DFT results

Formula, Symmetry, Theory, Result, observed
MgFeF4, P-1, r2SCAN+U shifted to the HSE06 gap, index of refraction at 51° to the b-axis for a wavelength of 589 nm 1.47; index of refraction at 589 nm along a principal axis tilted 39° from a 1.49; RI at 589 nm (8° from the c axis) 1.49, -
NaMnFe2(PO4)3, C2/c, r2SCAN+U shifted to the HSE06 gap, RI at 589 nm (44° from the c axis) 1.80; index of refraction at 589 nm along a principal axis tilted 35° from a 1.88; index of refraction at 29° to the b-axis for a wavelength of 589 nm 1.91, -
Rb4RhO5, I4, r2SCAN shifted to the HSE06 gap, ordinary-ray index of refraction at a wavelength of 589 nm 2.72; n_c(589 nm) 2.03, -
C9H13CuN4S4, "P-1, triclinic", r2SCAN+rVV10 shifted to the HSE06 gap, index of refraction at 589 nm along a principal axis tilted 22° from a 1.71; index of refraction along b at a wavelength of 589 nm 2.29; RI at 589 nm (42° from the c axis) 3.38, -
Fr2AgCl4, P4/mmm, r2SCAN+rVV10 shifted to the HSE06 gap, ordinary-ray index of refraction at a wavelength of 589 nm 1.70; n_c(589 nm) 1.60, -
La3S8Tl3Zr, "R-3m, rhombohedral", r2SCAN+rVV10 shifted to the HSE06 gap, ordinary-ray index of refraction at a wavelength of 589 nm 2.75; n_c(589 nm) 2.81, -
C10H8N2O4Zn, "P-1, triclinic", r2SCAN+rVV10 shifted to the HSE06 gap, RI at 589 nm (45° from the c axis) 1.74; index of refraction at 22° to the b-axis for a wavelength of 589 nm 1.86; index of refraction at 589 nm along a principal axis tilted 31° from a 2.06, -
Ge2HfNa2O7, "P-1, triclinic", r2SCAN shifted to the HSE06 gap, index of refraction at 16° to the b-axis for a wavelength of 589 nm 1.72; RI at 589 nm (28° from the c axis) 1.74; index of refraction at 589 nm along a principal axis tilted 29° from a 1.76, -
K2O4TaTl, "Fmm2, orthorhombic", r2SCAN shifted to the HSE06 gap, n_a(589 nm) 1.90; index of refraction along b at a wavelength of 589 nm 1.85; n_c(589 nm) 1.81, -
Ca4H6O, "P4_2/nmc, tetragonal", r2SCAN shifted to the HSE06 gap, ordinary-ray index of refraction at a wavelength of 589 nm 1.87; n_c(589 nm) 1.85, -
Ca2Na2O6W, "C2/m, monoclinic", r2SCAN shifted to the HSE06 gap, principal refractive index at 589 nm (axis nearly normal to the ab plane) 1.84; index of refraction at 589 nm along a principal axis tilted 8° from a 1.91; index of refraction along b at a wavelength of 589 nm 1.94, -
BaMn2P2, I4/mmm, r2SCAN shifted to the HSE06 gap, ordinary-ray index of refraction at a wavelength of 589 nm 3.64; n_c(589 nm) 3.79, -
CeMnNa2Se4, "P2/m, monoclinic", r2SCAN shifted to the HSE06 gap, index of refraction at 589 nm along a principal axis tilted 9° from a 2.09; principal refractive index at 589 nm (axis nearly normal to the ab plane) 2.45; index of refraction along b at a wavelength of 589 nm 2.54, -
YbReSi2O7, C2, r2SCAN shifted to the HSE06 gap, index of refraction along b at a wavelength of 589 nm 1.22; index of refraction at 589 nm along a principal axis tilted 9° from a 1.77; principal refractive index at 589 nm (axis nearly normal to the ab plane) 1.99, -
BiCl8Co2Cs, "R-3, rhombohedral", r2SCAN+U+rVV10 shifted to the HSE06 gap, ordinary-ray index of refraction at a wavelength of 589 nm 1.92; n_c(589 nm) 1.94, -
TlCr3V2S8, Cm, r2SCAN shifted to the HSE06 gap, principal refractive index at 589 nm (axis nearly normal to the ab plane) 3.40; index of refraction along b at a wavelength of 589 nm 3.52; index of refraction at 589 nm along a principal axis tilted 5° from a 4.10, -
BaSr2AlO4F, I4/mcm, r2SCAN shifted to the HSE06 gap, ordinary-ray index of refraction at a wavelength of 589 nm 1.80; n_c(589 nm) 1.79, -
Ba2CeO6W, "P-1, triclinic", r2SCAN+U shifted to the HSE06 gap, index of refraction at 589 nm along a principal axis tilted 36° from a 2.18; RI at 589 nm (16° from the c axis) 2.21; index of refraction at 54° to the b-axis for a wavelength of 589 nm 2.21, -
BaCaSn, "P4/nmm, tetragonal", r2SCAN shifted to the HSE06 gap, ordinary-ray index of refraction at a wavelength of 589 nm 3.62; n_c(589 nm) 4.04, -
manganese(II) titanate, "Cmcm, orthorhombic", r2SCAN+U shifted to the HSE06 gap, n_a(589 nm) 1.86; index of refraction along b at a wavelength of 589 nm 2.03; n_c(589 nm) 1.88, "MnTiO3 (pyrophanite, R-3): refractive index = 2.481 (single crystal, at 589 nm, in the basal plane, natural mineral), refractive index = 2.21 (single crystal, at 589 nm, along c, relative to air)"
Cs4PtTe, P4/mmm, r2SCAN shifted to the HSE06 gap, ordinary-ray index of refraction at a wavelength of 589 nm 2.27; n_c(589 nm) 2.26, -
F7SnY, "P2_1, monoclinic", r2SCAN shifted to the HSE06 gap, index of refraction at 589 nm along a principal axis tilted 17° from a 1.45; index of refraction along b at a wavelength of 589 nm 1.45; RI at 589 nm (29° from the c axis) 1.46, -
FeO6PdSb, "P-31c, trigonal", r2SCAN+U shifted to the HSE06 gap, ordinary-ray index of refraction at a wavelength of 589 nm 2.71; n_c(589 nm) 2.55, -
FeInO5Sr2, "Cmc2_1, orthorhombic", r2SCAN+U shifted to the HSE06 gap, n_a(589 nm) 2.04; index of refraction along b at a wavelength of 589 nm 2.01; n_c(589 nm) 2.00, -
Cu2O4Zn, "Pbcm, orthorhombic", r2SCAN shifted to the HSE06 gap, n_a(589 nm) 3.19; index of refraction along b at a wavelength of 589 nm 4.05; n_c(589 nm) 3.99, -
Cs2O6PtTl2, "C2/m, monoclinic", r2SCAN shifted to the HSE06 gap, refractive index at 589 nm normal to the ab plane 2.10; index of refraction along b at a wavelength of 589 nm 2.54; n_a(589 nm) 2.56, -
Rb2Th(SH)2S2, C2/m, r2SCAN+rVV10 shifted to the HSE06 gap, refractive index at 589 nm nearly normal to the bc plane 2.00; RI at 589 nm (7° from the c axis) 2.05; index of refraction along b at a wavelength of 589 nm 2.17, -
C16H20N8O8Zn, "P-1, triclinic", r2SCAN+rVV10 shifted to the HSE06 gap, index of refraction at 43° to the b-axis for a wavelength of 589 nm 1.50; index of refraction at 57° to the b-axis for a wavelength of 589 nm 1.89; index of refraction at 589 nm along a principal axis tilted 31° from a 2.09, -
K2MgSn2S6, C2/m, r2SCAN+rVV10 shifted to the HSE06 gap, refractive index at 589 nm normal to the ab plane 2.25; index of refraction along b at a wavelength of 589 nm 2.42; n_a(589 nm) 2.42, -
Cl2Li, "P-1, triclinic", r2SCAN+rVV10 shifted to the HSE06 gap, index of refraction at 589 nm along a principal axis tilted 25° from a 1.61; index of refraction at 46° to the b-axis for a wavelength of 589 nm 1.62; RI at 589 nm (24° from the c axis) 2.27, -
Se4TiV2, "Fdd2, orthorhombic", r2SCAN shifted to the HSE06 gap, n_a(589 nm) 3.79; index of refraction along b at a wavelength of 589 nm 3.34; n_c(589 nm) 3.22, -
KMnO6Ru, "P312, trigonal", r2SCAN shifted to the HSE06 gap, ordinary-ray index of refraction at a wavelength of 589 nm 4.25; n_c(589 nm) 2.47, -